{"compound": "a-SiO2 (1.4 free OH nm⁻²)", "system": "etch step (*O)2SiF2 + Cl2(g) → (*O)SiClF2 + *OCl (Cl2 breaking the Si-O back bond; once the site has reacted with 1 HF), fourfold-coordinated Si, initially 1.58/1.58 Å from its F neighbors and 1.59/1.61 Å from its O neighbors, 1.61 Å bond dissociates, 1.45 nm² simulation cell", "method": "rev-vdW-DF2//r²SCAN+rVV10", "remark": "not checked against measurements; one patch of a glass that a learned potential made; one site of one small amorphous model; the surface is metastable, as it has a lower form", "energy of adsorption before reaction (negative = favourable) [eV]": -0.35}
{"compound": "β-Si3N4(0001) with 6.0 surface NH2 and 6.0 surface NH species per square nanometre", "system": "reaction Ni(CO)4 → Ni(CO)3* + CO (neutral ligand's displacement), surface cell area 1.50 nm²", "method": "rev-vdW-DF2//r²SCAN+rVV10", "remark": "not checked against measurements", "ΔE_ads before reaction (negative if bound) [eV]": -0.33, "E(separated products) − E(separated reactants) [eV]": 0.49, "reaction energy from separated reactants to separated products, best site found [eV]": 0.30, "pre-desorption reaction energy, from separated reactants to adsorbed products [eV]": 0.43, "energy needed to release the adsorbed product into the gas phase [eV]": 0.06}
{"compound": "otherwise H-covered Si(001) with a (2×1) reconstruction", "system": "reaction P(SiH3)3(g) → P(SiH3)2* + SiH3* (dissociative adsorption) at neighbouring atoms of two dimers in one row (bare Si and bare Si), surface cell area 2.36 nm²", "method": "RPBE//r²SCAN+rVV10", "remark": "not checked against measurements", "ΔE_ads before reaction (negative if bound) [eV]": -0.39, "ΔE_rxn from the separated reactants to the product [eV]": -1.74}
{"compound": "otherwise Cl-covered Ge(001)-2×1", "system": "reaction AsH2C(CH3)3(g) → AsHC(CH3)3* + H* (dissociative adsorption) at the two atoms of one dimer (bare Ge and bare Ge), 2.56 nm² cell", "method": "HSE06-D3(BJ)//r²SCAN+rVV10 with a ωB97M-V cluster correction", "remark": "not checked against measurements", "ΔE_ads before reaction (negative if bound) [eV]": -1.99, "ΔE_rxn from the separated reactants to the product [eV]": -2.00}
{"compound": "bare amorphous Al2O3", "system": "etch step *AlF + HF(g) → *AlF-F + H (on 1 O) (HF splitting its H-F bond; once the site has reacted with 1 HF), at a site with one Al that starts bonded to F at 1.66, O at 1.71, O at 1.79 and O at 1.83 Å, 1.11 nm² cell", "method": "rev-vdW-DF2//r²SCAN+rVV10", "remark": "not checked against measurements; one patch of a glass that a learned potential made", "energy of adsorption before reaction (negative = favourable) [eV]": -0.93, "reaction energy ΔEr (product relative to isolated reactants) [eV]": -1.06}